Calculated properties

formula & space group & case & expt. & method & remark & result \\
\hline
ScSbSeTe₂ & - & two-dimensional (2D) nanosheet & - & r2SCAN+rVV10 & - & VBM depth below vacuum 5.46 eV \\
CaMgSb & I4/mmm & (100) surface, 8.8 Å film & - & DFT-HSE06 & - & conduction band minimum below the vacuum level 3.62 eV \\
MnSn₂ & I4/mcm, no. 140 & - & ordered moment 2.33 μB (tetragonal, for Mn, 4.2 K) & TASK & - & mean density of states in a window of roughly ±0.4 eV centred on E_F 0.541 states/eV per atom; spin polarisation near the Fermi level -32.32 %; maximum local spin moment 3.429 Bohr magnetons \\
Ta₆VMo₅C₂N₆ & Cm, no. 8 & two solute atoms near each other & - & rMS-RPBEl & - & mean density of states in a window of roughly ±0.4 eV centred on E_F 0.444 states/eV per atom \\
GdPdSn & P6̄2m, no. 189 & - & - & DFT-HSE06 & - & calculated energy gap 0.00 eV \\
c-Zr₃N₄ & I4̄3d, no. 220 & Rh_Zr, on 1 of 12 sublattice sites & - & PBEsol+DMFT & - & maximum long-time d-shell magnetic moment in the paramagnetic phase 0.129 Bohr magnetons; maximum short-time (τ = 0) d-shell moment 1.259 Bohr magnetons \\
Sn4PtSe10 & P-3m1 & neutral Pt-on-Sn antisite (site 1 of 2), 45-atom cell, from the pure elements & - & DFT (LDA) & doubtful: it includes the strain energy of another functional's geometry & E_form -0.20 eV \\
Zn₂ZrTi₂SnO₁₀ & Cm, no. 8 & - & - & DFT-r2SCAN & - & energy relative to the composition-weighted average of Zn₂ZrTi₃O₁₀ and Zn₂ZrSn₃O₁₀ in their Cm forms 19.59 meV per atom \\
MgLaCu₂Al & I4̄m2, no. 119 & - & - & DFT-PBEsol & - & ΔH_f -0.22 eV per atom \\
V5Al4 & I4/mmm & (110) surface, 6.1 Å film & - & DFT-HSE06 & - & workfunction 4.58 eV \\
CuAsSe(100) surface & Pnma, no. 62 & 11.6 Å thick layer & - & DFT-PBEsol & - & calculated energy gap 0.00 eV \\
Rh3Ge2 & P-3m1 & neutral H interstitial, 30-atom cell & - & DFT-r2SCAN & - & mean density of states in a window of roughly ±0.4 eV centred on E_F 0.257 states/eV per atom \\